First-principles data

crystal & system & theory & remark & result \\
\hline
W(001)/o-Hf₀.₅Zr₀.₅O₂/W(001) capacitor with an excess of 6.0 O/nm² & Hf atom (bonded to 6 O at 2.01 to 2.23 Å; 2.1 Å from the defect's centre; 3.1 Å into the orthorhombic Hf0.5Zr0.5O2 from the electrode's outer plane that the polarization points away from) at an O vacancy (1.4 Å outside the electrode's outer plane that the polarization points away from) in a stack & LAK ΔSCF on r2SCAN geometries & atoms' shifts narrowly missed their lab check; one small model of the interface; the stack has a lower, rebuilt form; atoms move off their sites; the defect has rebonded away from its first site; the shift's zero is unsure by a few tenths of an eV; the frozen core made Hf's shifts 21% too large in test molecules & Hf 4f core-level shift vs. the average line 3–5.5 Å from the metal in pristine orthorhombic Hf₀.₅Zr₀.₅O₂ -0.35 eV \\
amorphous HfO2 on monolayer WS2 & Hf atom (bonded to 6 O at 1.95 to 2.68 Å; 2.5 Å from the defect's centre; 2.5 Å into the amorphous HfO2 from the interface) at an O vacancy (charge +2; 1.1 Å into the amorphous HfO2 from the interface) in a stack & PBEsol ΔSCF on HSE06+D3(BJ) geometries & atoms' shifts narrowly missed their lab check; one small model of the interface; atoms move off their sites; the defect has rebonded away from its first site; the frozen core made Hf's shifts 21% too large in test molecules & Hf 4f binding energy shift relative to the average inside the defect-free amorphous HfO₂ 0.03 eV; initial-state (IS) core-level shift ΔE_IS of Hf 4f, with the mean binding energy inside the defect-free amorphous HfO₂ taken as zero 0.04 eV; final-state term in ΔE_B(Hf 4f), taking the interior mean of the defect-free amorphous HfO₂ as zero -0.01 eV \\